formula	symmetry	case	method	remark	result
gas-phase reaction SiH3(CH2SiMe3) → SiH2 + SiMe4	-	-	CCSD(T)//PBE0-D3(BJ)	-	reaction enthalpy at 298 K 231.6 kJ/mol
Ta(NMe2)5 adsorbed on Ir(111), with a quarter layer of O in fcc hollows (2×2)	-	coverage 0.98 × 10¹⁴ cm⁻², molecular state	r²SCAN+rVV10	at best metastable, as a reacted form is lower in r2SCAN+rVV10	deformation energy of the surface 0.07 eV; deformation energy of the adsorbate 0.57 eV; interaction energy of the deformed adsorbate and surface -2.75 eV; nonlocal dispersion term of the adsorption energy -1.25 eV
Al-doped 3C-SiC (F-43m, 7.6×10²⁰ cm⁻³, 1.56% of Si sites substituted)	-	neutral dopants in a periodic supercell, undoped r2SCAN lattice parameters, without SOC	TASK on r²SCAN geometries	not checked against measurements	band velocity relative to the undoped band's (corrected for the array's band folding, at the Fermi surface) 0.91; spectral weight kept by the unfolded band (at the Fermi surface) 86 %; share of the band on Al (at the Fermi surface) 1.9 %; share of the band on the replaced atom before doping (at the Fermi surface) 0.4 %
AlF overlayer on Mo(321)	-	simulation cell of 1.11 nm² in the surface plane	rev-vdW-DF2	-	work function (12.6 per nm²) 4.83 eV; mean Bader charge per adsorbate (12.6 per nm²) 0.35 e; work function (14.4 per nm²) 4.99 eV; mean Bader charge per adsorbate (14.4 per nm²) 0.40 e; work function (16.2 per nm²) 5.03 eV; mean Bader charge per adsorbate (16.2 per nm²) 0.47 e
amorphous InGaZnO$_4$ cooled from the melt at 3 K/ps	-	O atom (bonded to 2 Ga and 1 Zn; 3.23 Å from the defect) at an O vacancy (charge +2; the missing O was bonded to 1 In, 1 Ga and 2 Zn; nearest metals Zn at 2.2 Å, In at 2.5 Å, Ga at 2.7 Å, Zn at 3.0 Å and In at 3.5 Å)	r2SCAN	not checked against measurements; a learned potential made the glass; includes a lasting rearrangement of the glass; without the cell's charged background, about 0.2 eV higher per unit of positive charge; with the core hole its sign may differ	initial-state O 1s binding-energy shift (relative to its element's mean in the defect-free film) 0.35 eV; initial-state O 1s binding-energy shift (relative to the same atom without the defect) 0.50 eV
a-HfO$_2$ slab with 6.7 surface OH per nm²	-	reaction C4H12NSi* + H2 → C4H13NSi + H* at a full inhibitor layer of bis(dimethylamino)dimethylsilane (bound by SiMe2(NMe2)2 + H* → SiC4H12N* + C2H7N; 1.7 per nm²), A = 1.19 nm², P = 10 Pa	transition-state theory on rev-vdW-DF2//r²SCAN+rVV10	r2SCAN+rVV10 missed its lab check on layers' densities and losses; from a constrained structure, not a true saddle; one patch of a glass that a learned potential made; with estimated vibrations	log10 of the rate constant of the reaction from the adsorbed state in s⁻¹ (250 °C) -16.1
alpha-quartz SiO2	P3221	Os on Si's site, net spin 2 μB at charge +2 and 1 μB at charge +1	HISS	the spin is unsure; such values missed their lab check	vertical emission energy if radiative (electron capture at charge +2) 6.21 eV; vertical photoionization energy (hole release from charge +2) 2.76 eV
amorphous InZnO_x (In/Zn = 1/1)	-	Zn atom (bonded to 4 O; 2.47 Å from the defect) at interstitial H (charge +1; as a hydroxyl; nearest metals Zn at 2.3 Å, Zn at 2.5 Å, In at 2.6 Å, Zn at 2.9 Å and In at 2.9 Å)	r2SCAN	such values missed their lab check; a learned potential made the glass	quadrupole coupling C_Q of ⁶⁷Zn 22.9 MHz; field-gradient asymmetry η 0.64
gas-phase reaction Zn(EtCp)2 → Zn(EtCp) + EtCp	-	-	PBE0-D3(BJ)	-	shortest Zn-C distance to the leaving ligand in the reactant 1.977 Å; longest Zn-C distance to the leaving ligand in the reactant 3.390 Å; total Wiberg-Mayer bond order to the leaving ligand 0.67; relaxed force constant of the bond that breaks 185 N/m; Bader charge on the leaving ligand in the reactant -0.45 e; electronic dissociation energy to unrelaxed fragments 299 kJ/mol
F interstitial in an amorphous Ga-Zn mixed oxide (Ga:Zn = 2:1 by moles of metal)	-	fluoride site in the -1 state, F–cation distances 1.83 Å (Ga) and 2.28 Å (Zn), E$_F$ at the CB edge, ref. ½F$_2$	HISS	a learned potential made the glass; not checked against measurements; one site in one model	formation energy (charge -1) -4.43 eV
gas-phase electron-impact dissociative ionization CF$_3$COOH + e⁻ → OH⁺ + CF$_3$CO + 2e⁻	-	parent molecule: trifluoroacetic acid	B2GP-PLYP-D3(BJ)//ωB97X-D3(BJ)	this method's mean absolute error is over its lab check's limit	thermochemical threshold energy at 0 K 17.51 eV
ScAl	Pm$\bar{3}$m	hop of a host Al atom into an adjacent Al vacancy, d = 3.37 Å, Δ(x, y, z) = (1, 0, 0) in fractional coordinates	r²SCAN + a wind-force scattering model	this method missed its lab check; the scattering model may not suit this case; may depend on the cell's size; the crystal distorts easily, so it may depend on the cell; its sign is often wrong in transition metals	electron-wind coefficient K, the wind's effective charge times the resistivity (negative if pushed along the electron flow) (current along the jump) 149 μΩ cm
gaseous Ni(MeCp)H	-	name: hydrido(methylcyclopentadienyl)nickel	B2GP-PLYP-D3(BJ)//ωB97X-D3(BJ)	not checked against measurements	vertical ionization energy 8.29 eV; anion vertical detachment energy 2.12 eV
the third intermediate in the aqueous cleavage of the Si-N bond of SiF3-N(SiH3)2 (a cluster model of silicon nitride) by acid hydrolysis with H3O⁺	-	3 further explicit waters, etchant at 1 mol/L, associative path; at this point: adduct	B3LYP-D4/C-PCM	-	Si-N distance (bond to the leaving group) 1.971 Å; Si-O distance (new bond) 1.660 Å; angle between the new bond and the bond to the leaving group 89 degrees
gaseous BCl2(NEt2)	-	name: dichloro(diethylamino)borane	ωB97M-V//ωB97X-D3(BJ)	-	vertical ionization energy 9.31 eV
the gas-phase reaction Hf(nPr)(NMe2)3 → HfH(NMe2)3 + propene	-	-	CCSD(T)//PBE0-D3(BJ)	not checked against measurements	reaction enthalpy at 298 K 105.8 kJ/mol
reaction Zn(N(CH3)2)(C2H5)* → Zn(N(CH3)2)* + C2H5* on W(110)	-	-	RPBE//rev-vdW-DF2	-	activation barrier from the adsorbed reactant 0.76 eV; energy of the transition state relative to the gas-phase reactant -0.65 eV
the first transition state in the aqueous oxidation of the Si-H bond of Si(GeH3)(OH)2-H (a cluster model of SiGe) by HO2⁻	-	3 further explicit waters, etchant at 1 mol/L, multistep oxidation; at this point: Si-O forms	B3LYP-D4/C-PCM	-	Si-H distance (bond to the leaving group) 1.501 Å; magnitude of the imaginary frequency 106 cm-1; Si-O distance (forming bond) 2.351 Å; angle between the forming bond and the bond to the leaving group 177 degrees
bond cleavage in CH$_3$C(CH$_3$)CH$_3$* yielding CH$_3$C(CH$_2$)CH$_3$* and H* on the Mo/N-terminated (001) facet of β-phase Mo$_2$N	-	-	harmonic transition-state theory on RPBE//rev-vdW-DF2	-	log10 of the forward rate constant in s⁻¹ (200 °C) 8.0; log10 of the forward rate constant in s⁻¹ (300 °C) 9.0; log10 of the forward rate constant in s⁻¹ (400 °C) 9.6; log10 of the backward rate constant in s⁻¹ (300 °C, per site at unit coverages) 6.3
a-Al$_2$O$_3$ slab with 7.2 surface OH per nm²	-	reaction O-H* + HfCl4 → O-HfCl3* + HCl at a full inhibitor layer of bis(dimethylamino)dimethylsilane (bound by SiMe2(NMe2)2 + H* → SiC4H12N* + C2H7N; 1.8 per nm²), less one molecule per cell,, A = 1.11 nm², P = 10 Pa	transition-state theory on ωB97M-V//r²SCAN+rVV10	not checked against measurements; one patch of a glass that a learned potential made; the slab has a lower form; with estimated vibrations	Arrhenius activation energy of the reaction from the adsorbed state (250 °C) 0.97 eV; log10 of the rate constant of the reaction from the adsorbed state in s⁻¹ (250 °C) 3.8; log10 of the reverse rate constant in s⁻¹ (250 °C) 12.2; Arrhenius activation energy of desorption of the gaseous product (250 °C) 0.17 eV; log10 of the rate constant of desorption of the gaseous product in s⁻¹ (250 °C) 12.9; log10 of the reaction probability per collision (250 °C) 0.0
V_O+H complex in a-GaZnO with Ga:Zn = 1:1	-	q = 0, H–Ga = 1.66 and 1.83 Å, nearest O at 2.61 Å from H	r2SCAN	a learned potential made the glass	Bader charge of H -0.44 e
rock salt Al0.75Sc0.25N with Zr on 6.25% of the cation sites and compensating vacancies on 2.08% of the cation sites	-	stress-free, one quasi-random Al32Sc12Zr3N48 cell	r²SCAN+rVV10	-	effective coordination number of N 5.6; mean bond length of N 2.091 Å
gaseous AuCl(NH3)	-	name: amminechlorogold	ωB97M-V//ωB97X-D3(BJ)	not checked against measurements	vertical ionization energy 9.15 eV; adiabatic ionization energy 9.09 eV; vertical electron affinity 0.26 eV; adiabatic electron affinity (the anion is in loosely held pieces) 0.39 eV; anion vertical detachment energy (the anion is in loosely held pieces) 2.47 eV
NbSi$_2$(10$\bar{1}$2) slab with one Ru atom substituted at the Nb site 1.2 Å below its Si-terminated surface	-	-	rev-vdW-DF2	-	height of Ru above the clean surface's top atoms -1.42 Å; displacement of Ru from the lattice site 0.24 Å; distance from Ru to the nearest Si 2.44 Å; Bader charge of Ru -0.69 e; largest displacement of a host atom 0.16 Å